Relaxed structures from a DFT study of an Al vacancy near the interface of pseudomorphic Al0.25Ga0.75N on GaN(0001)

They can include metastable forms and reference structures, such as a clean host or a free molecule. Learned potentials proposed many of the starting structures, and made any amorphous part.

A periodic cell (Al19Ga140N160, charge -1), relaxed in r2SCAN:
319
Lattice="12.7344 0 0 0 11.0283 0 0 0 25.7721" pbc="T T T"
N 3.175 1.834 0.677
N 6.365 1.836 0.717
N 9.555 1.836 0.677
N 12.732 1.84 0.719
N 1.586 4.595 0.718
N 4.768 4.579 0.723
N 7.957 4.582 0.72
N 11.143 4.596 0.716
N 3.169 7.356 0.725
N 9.558 7.357 0.721
N 12.732 7.356 0.678
N 1.59 10.107 0.721
N 4.763 10.113 0.72
N 7.967 10.113 0.72
N 11.141 10.108 0.72
N 6.359 7.344 0.904
Ga 1.593 0.919 1.342
Ga 4.768 0.92 1.337
Ga 7.962 0.921 1.337
Ga 11.137 0.92 1.341
Ga 3.178 3.667 1.339
Ga 6.363 3.676 1.349
Ga 9.549 3.67 1.337
Ga 12.731 3.678 1.348
Ga 1.583 6.436 1.341
Ga 4.775 6.431 1.321
Ga 7.949 6.434 1.314
Ga 11.144 6.437 1.339
Ga 6.364 9.179 1.312
Ga 12.732 9.185 1.343
Ga 3.185 9.188 1.354
Ga 9.545 9.188 1.352
N 1.589 0.917 3.301
N 4.768 0.922 3.299
N 7.96 0.923 3.299
N 11.14 0.918 3.301
N 3.175 3.669 3.301
N 6.364 3.674 3.308
N 9.552 3.67 3.299
N 12.731 3.674 3.305
N 1.582 6.432 3.302
N 4.754 6.421 3.314
N 7.971 6.423 3.308
N 11.145 6.433 3.3
N 3.179 9.19 3.311
N 6.364 9.206 3.308
N 9.55 9.19 3.309
N 12.731 9.187 3.303
Ga 3.18 1.836 3.935
Ga 6.364 1.836 3.929
Ga 9.549 1.837 3.934
Ga 12.732 1.837 3.932
Ga 1.589 4.595 3.931
Ga 4.768 4.591 3.932
Ga 7.959 4.593 3.93
Ga 11.139 4.595 3.93
Ga 3.178 7.348 3.934
Ga 6.363 7.35 3.892
Ga 9.549 7.349 3.931
Ga 12.731 7.351 3.936
Ga 1.589 10.108 3.933
Ga 4.774 10.111 3.93
Ga 7.955 10.111 3.93
Ga 11.14 10.108 3.933
N 3.18 1.837 5.893
N 6.365 1.835 5.89
N 9.549 1.837 5.893
N 12.732 1.837 5.891
N 1.589 4.594 5.891
N 4.772 4.59 5.894
N 7.957 4.591 5.892
N 11.14 4.594 5.891
N 3.178 7.352 5.895
N 6.364 7.351 5.875
N 9.551 7.352 5.893
N 12.732 7.352 5.894
N 1.588 10.109 5.893
N 4.771 10.11 5.893
N 7.959 10.11 5.892
N 11.141 10.109 5.892
Ga 1.589 0.918 6.524
Ga 4.773 0.918 6.523
Ga 7.956 0.918 6.522
Ga 11.14 0.918 6.523
Ga 3.18 3.675 6.523
Ga 6.365 3.674 6.522
Ga 9.548 3.676 6.523
Ga 12.731 3.676 6.523
Ga 1.589 6.432 6.524
Ga 4.776 6.433 6.513
Ga 7.953 6.434 6.512
Ga 11.139 6.432 6.524
Ga 3.181 9.19 6.523
Ga 6.365 9.185 6.512
Ga 9.548 9.19 6.523
Ga 12.732 9.19 6.524
N 1.589 0.918 8.481
N 4.773 0.919 8.48
N 7.957 0.919 8.48
N 11.141 0.918 8.48
N 3.18 3.675 8.481
N 6.365 3.675 8.482
N 9.549 3.675 8.48
N 12.732 3.675 8.482
N 1.589 6.432 8.481
N 4.773 6.433 8.475
N 7.957 6.433 8.475
N 11.14 6.432 8.481
N 3.181 9.19 8.483
N 6.365 9.189 8.474
N 9.549 9.19 8.482
N 12.732 9.19 8.481
Ga 3.182 1.837 9.113
Ga 6.365 1.836 9.114
Ga 9.549 1.837 9.112
Ga 12.732 1.836 9.115
Ga 1.591 4.595 9.115
Ga 4.772 4.596 9.112
Ga 7.958 4.596 9.112
Ga 11.139 4.595 9.115
Ga 3.183 7.35 9.112
Ga 9.547 7.35 9.112
Ga 6.365 7.351 9.108
Ga 12.732 7.351 9.113
Ga 1.589 10.109 9.115
Ga 4.776 10.108 9.112
Ga 7.955 10.108 9.112
Ga 11.141 10.109 9.115
N 3.182 1.838 11.066
N 6.366 1.835 11.071
N 9.55 1.838 11.066
N 12.733 1.835 11.071
N 1.593 4.596 11.072
N 4.772 4.596 11.069
N 7.96 4.596 11.069
N 11.139 4.596 11.071
N 3.182 7.349 11.069
N 9.549 7.349 11.069
N -0.001 7.352 11.066
N 6.366 7.352 11.063
N 1.588 10.111 11.072
N 4.777 10.11 11.069
N 7.955 10.11 11.069
N 11.144 10.111 11.071
Ga 1.592 0.92 11.71
Ga 4.772 0.919 11.709
Ga 7.959 0.919 11.708
Ga 11.14 0.92 11.71
Ga 3.183 3.674 11.709
Ga 6.366 3.676 11.697
Ga 9.549 3.674 11.709
Ga 12.733 3.676 11.699
Ga 1.589 6.434 11.709
Ga 4.776 6.434 11.708
Ga 7.956 6.434 11.708
Ga 11.142 6.434 11.709
Ga 3.183 9.19 11.697
Ga 6.366 9.188 11.707
Ga 9.549 9.19 11.697
Ga 12.733 9.188 11.71
N -0.001 3.676 13.645
N 6.366 3.676 13.642
N 3.183 9.19 13.643
N 9.55 9.19 13.643
N 1.622 0.937 13.668
N 4.743 0.937 13.666
N 7.99 0.937 13.666
N 11.111 0.937 13.668
N 3.183 3.64 13.667
N 9.55 3.64 13.667
N 1.56 6.451 13.667
N 4.806 6.451 13.666
N 7.927 6.451 13.666
N 11.173 6.451 13.667
N -0.001 9.154 13.667
N 6.366 9.154 13.666
Ga -0.001 1.839 14.289
Al 3.183 1.838 14.274
Ga 6.367 1.838 14.285
Al 9.55 1.838 14.273
Ga 1.591 4.595 14.287
Ga 4.775 4.595 14.286
Ga 7.958 4.595 14.286
Ga 11.142 4.595 14.287
Al 0 7.352 14.274
Ga 3.183 7.352 14.286
Al 6.367 7.352 14.272
Ga 9.55 7.352 14.286
Ga 1.591 10.109 14.286
Ga 4.775 10.109 14.286
Ga 7.958 10.109 14.285
Ga 11.142 10.109 14.286
N 3.183 1.838 16.164
N 9.552 1.838 16.164
N 0 1.875 16.242
N 6.367 1.873 16.236
N 1.56 4.577 16.24
N 4.806 4.577 16.238
N 7.928 4.577 16.238
N 11.174 4.577 16.239
N 0.001 7.353 16.164
N 3.184 7.388 16.238
N 6.367 7.352 16.162
N 9.551 7.388 16.238
N 1.622 10.092 16.238
N 4.745 10.091 16.238
N 7.99 10.092 16.237
N 11.113 10.093 16.238
Ga 4.769 0.923 16.849
Ga 7.965 0.923 16.849
Al 0 3.677 16.847
Al 6.367 3.675 16.842
Ga 9.551 3.669 16.849
Ga 1.586 6.437 16.85
Ga 4.782 6.437 16.849
Ga 7.952 6.437 16.849
Ga 11.149 6.437 16.849
Ga 0 9.183 16.85
Al 3.183 9.191 16.842
Ga 6.367 9.182 16.849
Al 9.552 9.191 16.84
Ga 1.599 0.923 16.851
Ga 11.136 0.923 16.851
Ga 3.183 3.669 16.85
N 0 3.678 18.735
N 6.367 3.673 18.726
N 3.182 9.191 18.725
N 9.555 9.193 18.724
N 1.625 0.939 18.803
N 4.742 0.939 18.799
N 7.993 0.94 18.798
N 11.11 0.939 18.803
N 3.182 3.638 18.801
N 9.553 3.638 18.8
N 1.559 6.452 18.8
N 4.81 6.452 18.799
N 7.926 6.452 18.799
N 11.178 6.452 18.799
N 0.001 9.153 18.802
N 6.368 9.151 18.798
Ga 0.001 1.846 19.416
Al 3.185 1.839 19.414
Ga 6.368 1.844 19.417
Al 9.55 1.839 19.413
Ga 1.588 4.593 19.418
Ga 4.783 4.59 19.413
Ga 7.951 4.59 19.411
Ga 11.147 4.594 19.417
Al 0.001 7.353 19.412
Ga 3.185 7.361 19.412
Al 6.368 7.352 19.413
Ga 9.552 7.362 19.409
Ga 1.6 10.105 19.415
Ga 4.768 10.105 19.411
Ga 7.968 10.106 19.409
Ga 11.137 10.106 19.414
N 3.184 1.838 21.298
N 9.552 1.839 21.297
N 0.002 7.354 21.296
N 6.37 7.351 21.299
N 8.005 10.091 21.349
N 0.001 1.88 21.369
N 6.368 1.868 21.369
N 1.561 4.579 21.37
N 4.812 4.567 21.356
N 7.922 4.567 21.353
N 11.174 4.58 21.37
N 3.181 7.397 21.354
N 9.559 7.4 21.35
N 1.624 10.092 21.368
N 4.734 10.089 21.352
N 11.115 10.094 21.367
Ga 1.6 0.925 21.977
Ga 4.769 0.913 21.983
Ga 7.967 0.915 21.982
Ga 11.135 0.926 21.977
Al 0 3.681 21.979
Ga 3.189 3.671 21.984
Al 6.366 3.673 21.976
Ga 9.543 3.673 21.982
Ga 1.593 6.443 21.981
Ga 4.791 6.44 21.998
Ga 7.95 6.441 21.989
Ga 11.145 6.444 21.979
Ga 0.001 9.182 21.977
Al 3.186 9.189 21.976
Ga 6.37 9.178 21.99
Al 9.552 9.191 21.973
N 1.617 0.933 23.933
N 11.115 0.937 23.933
N 4.724 0.955 23.935
N 8.011 0.961 23.933
N 3.157 3.609 23.935
N 9.566 3.62 23.933
N 6.363 3.668 23.868
N 12.732 3.677 23.871
N 4.598 6.331 23.869
N 8.139 6.337 23.857
N 1.533 6.455 23.933
N 11.204 6.458 23.931
N 0.001 9.154 23.933
N 3.175 9.194 23.868
N 9.563 9.197 23.866
N 6.373 9.385 23.855
Ga 0 1.845 24.535
Al 3.171 1.831 24.549
Ga 6.366 1.834 24.529
Al 9.561 1.837 24.549
Ga 1.589 4.599 24.532
Ga 4.775 4.586 24.541
Ga 7.945 4.593 24.539
Ga 11.141 4.601 24.529
Ga 3.19 7.364 24.546
Ga 9.547 7.367 24.54
Ga 1.596 10.105 24.537
Ga 4.773 10.096 24.538
Ga 7.966 10.103 24.537
Ga 11.14 10.108 24.536
Al 0.001 7.363 24.552

A periodic cell (Al19Ga140N160, charge +1), relaxed in r2SCAN:
319
Lattice="12.7344 0 0 0 11.0283 0 0 0 25.7721" pbc="T T T"
N 6.245 7.418 0.451
N 3.164 1.843 0.661
N 9.549 1.843 0.655
N 12.723 1.842 0.704
N 6.363 1.853 0.703
N 1.58 4.603 0.706
N 4.768 4.588 0.709
N 7.949 4.614 0.655
N 11.14 4.6 0.696
N 3.147 7.377 0.711
N 9.521 7.354 0.653
N 12.714 7.366 0.656
N 1.575 10.115 0.709
N 4.739 10.132 0.711
N 7.96 10.121 0.707
N 11.122 10.105 0.702
Ga 1.579 0.925 1.334
Ga 11.134 0.92 1.328
Ga 4.75 0.962 1.331
Ga 7.967 0.953 1.33
Ga 3.153 3.659 1.333
Ga 6.363 3.683 1.333
Ga 9.564 3.66 1.312
Ga 12.728 3.675 1.34
Ga 1.544 6.439 1.332
Ga 11.155 6.437 1.312
Ga 9.542 9.193 1.333
Ga 12.719 9.195 1.333
Ga 8.133 6.331 1.404
Ga 4.59 6.352 1.374
Ga 3.154 9.209 1.357
Ga 6.345 9.391 1.373
N 1.583 0.927 3.289
N 4.765 0.929 3.286
N 7.952 0.924 3.284
N 11.13 0.925 3.284
N 3.175 3.682 3.287
N 6.363 3.684 3.284
N 9.536 3.684 3.27
N 12.723 3.682 3.291
N 1.576 6.44 3.286
N 4.766 6.443 3.276
N 7.941 6.442 3.285
N 11.125 6.442 3.27
N 3.17 9.199 3.303
N 6.354 9.192 3.275
N 9.54 9.189 3.284
N 12.722 9.193 3.287
Ga 3.17 1.844 3.938
Ga 6.359 1.841 3.93
Ga 9.545 1.844 3.931
Ga 12.724 1.843 3.93
Ga 1.579 4.6 3.933
Ga 4.768 4.586 3.936
Ga 7.949 4.58 3.946
Ga 11.133 4.601 3.924
Ga 3.156 7.367 3.942
Ga 6.348 7.362 3.933
Ga 9.557 7.369 3.946
Ga 12.72 7.36 3.933
Ga 1.573 10.12 3.936
Ga 4.75 10.125 3.941
Ga 7.963 10.12 3.935
Ga 11.135 10.117 3.929
N 3.177 1.843 5.885
N 6.361 1.844 5.879
N 9.543 1.845 5.879
N 12.726 1.842 5.881
N 1.585 4.6 5.881
N 4.77 4.601 5.879
N 7.952 4.601 5.883
N 11.133 4.601 5.875
N 3.177 7.356 5.883
N 6.359 7.357 5.87
N 9.541 7.356 5.883
N 12.724 7.356 5.881
N 1.583 10.114 5.885
N 4.77 10.114 5.882
N 7.95 10.113 5.878
N 11.133 10.113 5.879
Ga 1.583 0.924 6.528
Ga 4.769 0.926 6.529
Ga 7.952 0.925 6.526
Ga 11.136 0.923 6.525
Ga 3.175 3.681 6.528
Ga 6.359 3.679 6.531
Ga 9.547 3.68 6.529
Ga 12.726 3.68 6.525
Ga 1.582 6.436 6.528
Ga 4.766 6.437 6.529
Ga 7.951 6.438 6.53
Ga 11.136 6.434 6.529
Ga 3.174 9.196 6.53
Ga 6.36 9.196 6.529
Ga 9.545 9.197 6.531
Ga 12.725 9.195 6.527
N 1.587 0.922 8.477
N 4.772 0.922 8.476
N 7.954 0.921 8.473
N 11.138 0.922 8.474
N 3.18 3.68 8.475
N 6.363 3.679 8.478
N 9.546 3.679 8.475
N 12.729 3.68 8.476
N 1.587 6.436 8.475
N 4.772 6.436 8.474
N 7.953 6.436 8.474
N 11.137 6.435 8.476
N 3.18 9.193 8.478
N 6.363 9.192 8.474
N 9.546 9.193 8.478
N 12.729 9.193 8.476
Ga 3.18 1.841 9.119
Ga 6.364 1.839 9.122
Ga 9.547 1.84 9.118
Ga 12.73 1.84 9.12
Ga 1.589 4.598 9.12
Ga 4.77 4.598 9.122
Ga 7.956 4.598 9.122
Ga 11.138 4.598 9.122
Ga 3.179 7.354 9.121
Ga 6.363 7.355 9.121
Ga 9.547 7.353 9.122
Ga 12.73 7.355 9.119
Ga 1.586 10.113 9.121
Ga 4.772 10.113 9.121
Ga 7.954 10.113 9.121
Ga 11.14 10.113 9.121
N -0.001 1.836 11.071
N 3.184 1.839 11.067
N 6.367 1.837 11.072
N 9.549 1.839 11.066
N 1.594 4.597 11.071
N 4.773 4.598 11.072
N 7.96 4.598 11.072
N 11.139 4.597 11.072
N -0.001 7.353 11.067
N 3.184 7.35 11.071
N 6.367 7.353 11.067
N 9.55 7.35 11.072
N 1.589 10.111 11.072
N 4.777 10.111 11.072
N 7.955 10.112 11.072
N 11.143 10.111 11.072
Ga 1.593 0.921 11.715
Ga 4.773 0.921 11.716
Ga 7.96 0.921 11.717
Ga 11.14 0.921 11.715
Ga 0 3.677 11.704
Ga 3.184 3.675 11.716
Ga 6.366 3.677 11.706
Ga 9.55 3.675 11.716
Ga 1.59 6.435 11.715
Ga 4.776 6.435 11.717
Ga 7.957 6.435 11.717
Ga 11.143 6.435 11.716
Ga -0.001 9.189 11.715
Ga 3.183 9.191 11.705
Ga 6.366 9.19 11.717
Ga 9.55 9.191 11.705
N 0.003 3.676 13.648
N 3.187 9.189 13.65
N 9.552 9.189 13.649
N 1.626 0.937 13.671
N 4.747 0.935 13.673
N 7.992 0.935 13.674
N 11.114 0.936 13.672
N 3.187 3.64 13.673
N 9.553 3.639 13.673
N 6.369 3.676 13.65
N 1.565 6.451 13.672
N 4.81 6.451 13.673
N 7.93 6.45 13.674
N 11.176 6.451 13.673
N 0.002 9.154 13.672
N 6.369 9.153 13.673
Ga 0.003 1.837 14.289
Al 3.187 1.837 14.279
Ga 6.37 1.838 14.293
Al 9.553 1.836 14.278
Ga 1.595 4.594 14.291
Ga 4.779 4.596 14.294
Ga 7.961 4.594 14.293
Ga 11.146 4.594 14.29
Al 0.004 7.351 14.278
Ga 3.188 7.352 14.293
Al 6.37 7.351 14.281
Ga 9.553 7.352 14.292
Ga 1.596 10.108 14.29
Ga 4.779 10.108 14.294
Ga 7.96 10.107 14.294
Ga 11.144 10.108 14.29
N 3.191 1.836 16.172
N 9.555 1.835 16.172
N 0.006 1.871 16.244
N 6.372 1.873 16.249
N 1.568 4.575 16.246
N 7.933 4.575 16.249
N 11.18 4.574 16.246
N 0.007 7.35 16.171
N 6.374 7.35 16.174
N 3.193 7.385 16.249
N 9.556 7.385 16.248
N 1.629 10.089 16.246
N 11.116 10.088 16.246
N 4.814 4.578 16.251
N 4.752 10.088 16.25
N 7.993 10.087 16.251
Ga 1.605 0.92 16.849
Ga 11.142 0.919 16.847
Al 0.008 3.673 16.843
Ga 9.556 3.666 16.848
Ga 11.156 6.434 16.847
Ga 0.006 9.181 16.848
Al 3.19 9.188 16.849
Al 9.555 9.187 16.848
Ga 4.775 0.919 16.853
Ga 7.969 0.919 16.852
Ga 3.191 3.667 16.852
Al 6.373 3.674 16.85
Ga 1.595 6.435 16.851
Ga 4.791 6.437 16.861
Ga 7.957 6.435 16.853
Ga 6.372 9.177 16.861
N 0.012 3.672 18.735
N 6.377 3.675 18.745
N 3.192 9.187 18.74
N 9.555 9.184 18.742
N 1.633 0.935 18.806
N 4.752 0.933 18.811
N 7.997 0.932 18.81
N 11.117 0.932 18.805
N 3.195 3.636 18.809
N 9.56 3.633 18.808
N 1.572 6.45 18.808
N 7.935 6.447 18.814
N 11.186 6.448 18.807
N 4.826 6.454 18.823
N 0.007 9.15 18.806
N 6.374 9.138 18.823
Ga 0.008 1.839 19.405
Al 3.193 1.835 19.409
Ga 6.374 1.841 19.413
Al 9.558 1.83 19.404
Ga 1.598 4.59 19.409
Ga 4.79 4.593 19.42
Ga 7.965 4.589 19.405
Ga 11.161 4.586 19.401
Al 0.013 7.35 19.403
Al 6.386 7.343 19.441
Ga 3.198 7.357 19.419
Ga 9.56 7.351 19.404
Ga 1.606 10.103 19.407
Ga 4.778 10.1 19.42
Ga 7.967 10.1 19.418
Ga 11.143 10.1 19.407
N 3.191 1.836 21.299
N 9.559 1.827 21.294
N 0.016 7.35 21.293
N 0.005 1.869 21.366
N 6.376 1.877 21.376
N 1.571 4.575 21.369
N 4.822 4.579 21.376
N 7.948 4.567 21.377
N 11.192 4.568 21.36
N 6.414 7.328 21.358
N 3.203 7.392 21.375
N 9.57 7.378 21.374
N 1.629 10.088 21.367
N 4.751 10.082 21.376
N 7.995 10.082 21.373
N 11.111 10.08 21.37
Ga 1.605 0.92 21.963
Ga 4.776 0.918 21.97
Ga 7.97 0.914 21.967
Ga 11.143 0.912 21.962
Al 0.016 3.669 21.962
Ga 3.197 3.669 21.968
Al 6.375 3.679 21.967
Ga 9.577 3.652 21.955
Ga 1.604 6.437 21.968
Ga 4.807 6.444 22.023
Ga 7.999 6.411 22.012
Ga 11.177 6.425 21.954
Ga 0.006 9.18 21.961
Al 3.189 9.191 21.972
Ga 6.373 9.163 22.021
Al 9.549 9.183 21.964
N 1.622 0.937 23.926
N 11.102 0.92 23.925
N 4.738 0.977 23.931
N 8.006 0.954 23.928
N 3.179 3.631 23.93
N 9.576 3.63 23.916
N 0.01 3.666 23.859
N 6.401 3.724 23.867
N 4.692 6.403 23.935
N 11.184 6.442 23.916
N 1.533 6.459 23.928
N 9.521 9.141 23.864
N 3.168 9.205 23.871
N 12.723 9.15 23.923
N 6.35 9.286 23.931
Ga 8.011 4.681 24.438
Ga 9.488 7.264 24.435
Al 3.173 1.845 24.526
Al 9.556 1.838 24.523
Ga 12.731 1.833 24.517
Ga 6.381 1.862 24.511
Ga 1.593 4.6 24.513
Ga 4.779 4.602 24.511
Ga 11.166 4.586 24.507
Ga 3.169 7.37 24.512
Al 12.722 7.358 24.523
Ga 1.581 10.111 24.52
Ga 4.757 10.126 24.511
Ga 7.951 10.108 24.509
Ga 11.121 10.082 24.515
N 6.398 7.331 25.037

A periodic cell (Al19Ga140N160, charge +1), relaxed in r2SCAN:
319
Lattice="12.7344 0 0 0 11.0283 0 0 0 25.7721" pbc="T T T"
N 6.232 7.434 0.413
N 7.941 4.632 0.632
N 9.502 7.349 0.629
N 9.525 1.843 0.655
N 12.71 1.849 0.706
N 3.163 1.869 0.664
N 6.352 1.864 0.706
N 1.573 4.611 0.712
N 4.767 4.627 0.714
N 11.131 4.597 0.689
N 3.119 7.395 0.732
N 12.698 7.364 0.659
N 1.551 10.134 0.714
N 7.924 10.108 0.71
N 11.104 10.108 0.7
N 4.71 10.155 0.731
Ga 7.896 6.467 1.221
Ga 1.574 0.946 1.341
Ga 7.944 0.934 1.333
Ga 11.114 0.927 1.332
Ga 4.744 0.967 1.348
Ga 3.164 3.694 1.34
Ga 6.365 3.703 1.327
Ga 9.533 3.686 1.306
Ga 12.717 3.683 1.346
Ga 1.538 6.447 1.349
Ga 11.109 6.437 1.307
Ga 4.707 6.469 1.296
Ga 6.303 9.236 1.295
Ga 9.521 9.181 1.324
Ga 12.7 9.195 1.339
Ga 3.129 9.227 1.378
N 4.756 6.462 3.245
N 7.902 6.465 3.195
N 6.333 9.193 3.244
N 1.574 0.938 3.292
N 4.754 0.942 3.293
N 7.937 0.929 3.279
N 11.117 0.931 3.283
N 3.166 3.694 3.287
N 6.352 3.695 3.272
N 9.522 3.692 3.26
N 12.712 3.688 3.292
N 1.559 6.447 3.295
N 11.108 6.447 3.262
N 3.152 9.211 3.312
N 9.524 9.195 3.27
N 12.707 9.201 3.288
Ga 12.71 1.85 3.931
Ga 3.163 1.857 3.94
Ga 6.351 1.857 3.925
Ga 9.527 1.854 3.922
Ga 1.57 4.607 3.934
Ga 4.76 4.617 3.911
Ga 7.936 4.625 3.896
Ga 11.116 4.608 3.916
Ga 3.156 7.368 3.926
Ga 6.338 7.37 3.917
Ga 9.511 7.358 3.896
Ga 12.699 7.364 3.93
Ga 1.558 10.129 3.941
Ga 4.751 10.128 3.925
Ga 7.932 10.115 3.908
Ga 11.114 10.119 3.924
N 12.716 1.847 5.882
N 3.168 1.85 5.887
N 6.353 1.853 5.875
N 9.533 1.851 5.873
N 1.575 4.604 5.883
N 4.761 4.611 5.865
N 7.943 4.615 5.853
N 11.124 4.605 5.869
N 3.167 7.361 5.876
N 6.349 7.364 5.864
N 9.525 7.358 5.853
N 12.712 7.362 5.88
N 1.571 10.121 5.888
N 4.761 10.121 5.875
N 7.937 10.117 5.862
N 11.12 10.118 5.875
Ga 1.574 0.931 6.528
Ga 4.762 0.931 6.521
Ga 7.943 0.928 6.513
Ga 11.123 0.928 6.519
Ga 3.171 3.69 6.521
Ga 6.354 3.692 6.511
Ga 9.531 3.69 6.511
Ga 12.716 3.686 6.521
Ga 1.573 6.443 6.52
Ga 4.759 6.444 6.519
Ga 7.94 6.444 6.515
Ga 11.118 6.442 6.513
Ga 3.167 9.201 6.52
Ga 6.351 9.201 6.518
Ga 9.529 9.196 6.51
Ga 12.713 9.2 6.523
N 1.582 0.926 8.479
N 4.768 0.925 8.473
N 7.949 0.923 8.467
N 11.132 0.924 8.472
N 3.177 3.684 8.474
N 6.359 3.684 8.468
N 9.539 3.683 8.466
N 12.724 3.683 8.476
N 1.582 6.44 8.473
N 4.767 6.44 8.471
N 7.948 6.439 8.467
N 11.129 6.439 8.467
N 3.175 9.197 8.475
N 6.358 9.195 8.47
N 9.539 9.194 8.467
N 12.723 9.196 8.475
Ga 3.177 1.845 9.114
Ga 6.36 1.843 9.112
Ga 9.541 1.844 9.109
Ga 12.724 1.843 9.116
Ga 1.585 4.602 9.115
Ga 4.768 4.602 9.115
Ga 7.951 4.602 9.113
Ga 11.13 4.602 9.112
Ga 3.175 7.357 9.115
Ga 6.359 7.358 9.113
Ga 9.54 7.356 9.113
Ga 12.723 7.357 9.112
Ga 1.582 10.115 9.116
Ga 4.768 10.116 9.116
Ga 7.949 10.115 9.113
Ga 11.132 10.114 9.113
N 3.184 1.84 11.068
N 6.366 1.838 11.069
N 9.548 1.839 11.064
N 12.733 1.836 11.073
N 1.594 4.598 11.072
N 4.773 4.598 11.072
N 7.96 4.598 11.07
N 11.138 4.598 11.069
N 3.184 7.351 11.072
N 6.366 7.354 11.066
N 9.549 7.351 11.07
N 12.733 7.353 11.066
N 1.589 10.111 11.073
N 4.777 10.112 11.072
N 7.955 10.112 11.069
N 11.142 10.111 11.07
Ga 1.594 0.921 11.713
Ga 4.774 0.921 11.714
Ga 7.959 0.921 11.712
Ga 11.139 0.92 11.71
Ga 0 3.678 11.7
Ga 3.184 3.676 11.714
Ga 6.367 3.677 11.702
Ga 9.55 3.675 11.711
Ga 1.591 6.435 11.712
Ga 4.777 6.435 11.714
Ga 7.957 6.435 11.713
Ga 11.143 6.435 11.711
Ga -0.001 9.189 11.712
Ga 3.184 9.191 11.703
Ga 6.367 9.189 11.713
Ga 9.549 9.191 11.701
N 1.632 0.934 13.676
N 4.752 0.932 13.678
N 7.995 0.932 13.676
N 11.118 0.933 13.674
N 3.193 3.637 13.677
N 9.557 3.636 13.674
N 0.008 3.674 13.65
N 6.373 3.672 13.653
N 1.571 6.448 13.676
N 4.814 6.448 13.677
N 7.935 6.447 13.676
N 11.181 6.448 13.674
N 0.007 9.152 13.675
N 3.192 9.187 13.654
N 6.373 9.15 13.676
N 9.555 9.187 13.651
Ga 0.008 1.834 14.287
Al 3.193 1.835 14.282
Ga 6.374 1.834 14.295
Al 9.557 1.832 14.277
Ga 1.602 4.592 14.291
Ga 4.784 4.593 14.295
Ga 7.966 4.59 14.291
Ga 11.151 4.591 14.288
Al 0.01 7.348 14.277
Ga 3.194 7.349 14.295
Al 6.375 7.348 14.28
Ga 9.559 7.349 14.29
Ga 1.601 10.105 14.292
Ga 4.784 10.105 14.296
Ga 7.965 10.104 14.293
Ga 11.149 10.104 14.289
N 3.202 1.833 16.181
N 9.561 1.826 16.176
N 0.015 1.865 16.248
N 11.189 4.568 16.248
N 0.02 7.344 16.176
N 6.384 7.344 16.18
N 6.38 1.866 16.26
N 1.58 4.571 16.253
N 4.824 4.574 16.259
N 7.942 4.567 16.253
N 3.205 7.382 16.259
N 9.567 7.38 16.252
N 1.641 10.084 16.255
N 4.761 10.082 16.261
N 8 10.08 16.257
N 11.123 10.081 16.251
Ga 11.151 0.913 16.848
Al 0.019 3.667 16.844
Ga 9.566 3.658 16.848
Ga 7.971 6.427 16.849
Ga 11.167 6.428 16.847
Ga 0.015 9.176 16.849
Ga 1.614 0.917 16.852
Ga 4.784 0.912 16.862
Ga 7.977 0.91 16.856
Ga 3.204 3.664 16.859
Al 6.381 3.669 16.857
Ga 1.608 6.43 16.855
Ga 4.803 6.432 16.865
Al 3.201 9.182 16.859
Ga 6.381 9.169 16.865
Al 9.562 9.181 16.852
N 0.029 3.665 18.738
N 1.648 0.932 18.814
N 4.763 0.919 18.83
N 8.004 0.915 18.823
N 11.128 0.923 18.809
N 3.216 3.634 18.826
N 9.573 3.618 18.81
N 6.385 3.669 18.759
N 1.596 6.445 18.82
N 4.846 6.45 18.837
N 7.957 6.434 18.811
N 11.205 6.439 18.809
N 0.019 9.143 18.811
N 6.385 9.123 18.837
N 3.208 9.179 18.762
N 9.56 9.176 18.754
Ga 0.018 1.832 19.408
Al 3.206 1.831 19.42
Ga 6.386 1.834 19.42
Al 9.568 1.816 19.408
Ga 1.612 4.583 19.414
Ga 4.806 4.596 19.435
Ga 7.984 4.579 19.41
Ga 11.175 4.575 19.4
Al 0.031 7.343 19.407
Ga 3.22 7.349 19.434
Al 6.417 7.325 19.441
Ga 9.578 7.337 19.408
Ga 1.615 10.1 19.411
Ga 4.796 10.088 19.436
Ga 7.971 10.084 19.431
Ga 11.153 10.092 19.409
N 3.212 1.839 21.316
N 9.561 1.798 21.3
N 0.046 7.343 21.298
N 0.014 1.861 21.369
N 6.385 1.872 21.386
N 7.971 4.548 21.374
N 1.591 4.569 21.377
N 4.844 4.608 21.418
N 11.208 4.552 21.358
N 6.472 7.296 21.364
N 3.245 7.383 21.415
N 9.598 7.362 21.372
N 7.978 10.05 21.414
N 1.64 10.088 21.372
N 4.78 10.06 21.418
N 11.116 10.067 21.372
Ga 1.616 0.923 21.973
Ga 4.792 0.912 21.982
Ga 7.971 0.893 21.978
Ga 11.153 0.898 21.969
Ga 9.595 3.627 21.955
Al 0.032 3.661 21.967
Ga 3.219 3.678 21.983
Al 6.4 3.676 21.974
Ga 1.626 6.429 21.978
Ga 11.204 6.41 21.954
Ga 4.867 6.473 22.028
Ga 6.376 9.099 22.027
Ga 0.014 9.173 21.967
Al 3.19 9.193 21.99
Al 9.56 9.16 21.968
Ga 8.062 6.372 22.073
N 4.759 0.941 23.94
N 7.967 0.861 23.939
N 11.104 0.903 23.927
N 1.639 0.969 23.93
N 9.591 3.582 23.908
N 0.037 3.666 23.86
N 3.254 3.701 23.943
N 6.422 3.727 23.865
N 11.225 6.42 23.907
N 1.597 6.464 23.936
N 9.508 9.11 23.859
N 12.722 9.146 23.925
N 3.134 9.231 23.877
N 4.949 6.688 24.079
N 6.228 8.927 24.077
Ga 8.051 4.659 24.443
Ga 9.527 7.233 24.439
Al 9.542 1.792 24.535
Ga 12.729 1.837 24.529
Al 3.2 1.873 24.543
Ga 6.385 1.854 24.536
Ga 1.612 4.603 24.538
Ga 11.178 4.564 24.513
Al 0.011 7.352 24.537
Ga 1.555 10.142 24.539
Ga 11.113 10.069 24.526
Ga 4.866 4.657 24.563
Ga 3.161 7.435 24.575
N 6.192 7.46 24.61
Ga 7.939 10.008 24.558
Ga 4.696 10.116 24.574
